When the SnGe₂Se₃ (010) surface [Cm, No. 8] (8.0 Å film) is calculated with HSEsol, the conduction band minimum below the vacuum level is 3.91 eV.
When Al₃GaO₆ [Cm, No. 8] is calculated with PBE, the Voigt–Reuss–Hill shear modulus is 90.96 GPa, the Hill Young's modulus EH is 232.9 GPa and the enthalpy of mixing ΔH_mix from the C2/m end members Ga₂O₃ and Al₂O₃ is 13.89 meV per atom.
When the FeSi-type osmium monosilicide (001) surface [P2₁3, No. 198] (4.7 Å film) is calculated with r2SCAN, the work function φ is 5.04 eV.
We ran PBEsol on a neutral Ga vacancy in YGa₂ [P6/mmm, No. 191] (24-atom cell) and found that its mean outward displacement of first-shell atoms from the defect site is -0.254 angstrom and its largest displacement magnitude among host-lattice atoms is 0.254 angstrom.
We ran r2SCAN on Pd₄Sb₄Te₃Se [R3, No. 146] and found that its crystallographic density Dx is 8.084 g/cm³, its nearest-neighbor distance averaged over all atoms is 2.696 angstrom, its lattice constant a is 9.286 angstrom, its lattice parameter c is 11.34 angstrom, its mean Se–neighbor distance (4 nearest neighbors) is 2.725 angstrom and its mean Te–neighbor distance (4 nearest neighbors) is 2.775 angstrom.
When the (110) face of AgGaTe₂ (silver gallium telluride) [I-42d, No. 122] (6.7 Å film) is calculated with HSE06@PBE, the conduction band minimum below the vacuum level is 4.29 eV.
When neutral Al on the Ga site in GaAlN₂ [P3m1, No. 156] (under +0.5% of biaxial strain in the (0001) plane, 36-atom cell, from the pure elements) is calculated with PBE+D3(BJ) (remark: doubtful: it includes the strain energy of another functional's geometry), the formation energy is -1.86 eV.
When the scheelite-type zirconium germanate (001) surface (7.9 Å film) is calculated with WC (remark: doubtful: it includes the strain energy of another functional's geometry), the surface energy per unit area is 1.22 J m⁻².
When Ti on the Bi site in a sheet of BiSbSe₃ (1 in 4) is calculated with MACE-MPA-0 (machine-learned potential), the ΔE_sub is -1.47 eV.
We ran PBEsol on the MnFe₅ (100) surface [C2/m, No. 12] (6.8 Å film) and found that its work function φ is 4.34 eV.
When AlInSb₂ [P-4m2, No. 115] is calculated with LDA, the enthalpy of mixing ΔH_mix from the F-43m end members InSb and AlSb is 6.130 meV per atom.
We ran r2SCAN on CuZr₂ [C2/m, No. 12] and found that its theoretical band gap is 0.00 eV. In experiments on CuZr2 (I4/mmm), the band gap is 0 eV (a metal, no gap).